First-principles data

With DFT-PBEsol, we obtain for the band of the O-H stretch of weakly hydrogen-bonded OH bonded to Si (the lower in wavenumber of 2 such; one mode per cell) at the reacting site before the step O-HfCl3* + NH3 → O-HfCl2(NH2)* + HCl (earlier: HfCl4 binds at O-H and loses Cl as HCl) on OH-terminated α-cristobalite SiO2(101) with 4.9 single Si-OH groups per nm² (1.6 nm² cell) a mean length of the stretching bonds of 0.985 Å.
With r2SCAN+rVV10, we obtain for the band of the symmetric Sn-H stretch of SnH3 bonded to Ge (one mode per cell) at the reacting site after the step SnH4(g) → SnH3* + H* (at the two atoms of one dimer (bare Ge and bare Ge)) on otherwise H-covered Si(001)-2×1 (2.4 nm² cell) (remark: the product may have lower forms) a mean length of the stretching bonds of 1.712 Å and a Cartesian force constant between the bond's two atoms (along the bond) of 12.6 eV/Å².